formula  system  method  remark  unrelaxed binding energy of H (cost of removal as a neutral atom, all atoms fixed) [eV]
H/Si(111) with one H atop every surface Si atom  recoil ejection of H from the surface, kick 25° from the outward normal at a random open azimuth to the H atom, which has 1 H-Si bond to the surface and is outermost, 1.15 nm² cell at 0 K  PBEsol on r2SCAN geometries  the same calculation in r2SCAN missed its lab check on differences between elements' cohesive energies  3.51
diamond(100)-(2×1), with one H on each dimer atom  recoil ejection of H from the surface, kick along the outward normal to the H atom, which has 1 H-C bond to the surface and is outermost, 1.01 nm² cell at 0 K  r2SCAN+rVV10 on r2SCAN geometries  the same calculation in r2SCAN missed its lab check on differences between elements' cohesive energies  4.65